First-principles data

Calculations on ordered Mg$_{0.25}$Zn$_{0.75}$Rh [P4/mmm] with r2SCAN yield a mass density of 9.64 g/cm³, an energy above the convex hull of competing phases of -3 meV atom⁻¹, a crystal binding energy relative to isolated atoms of 3.93 eV/atom and an electronic DOS g(E$_F$) of 0.49 per eV per atom.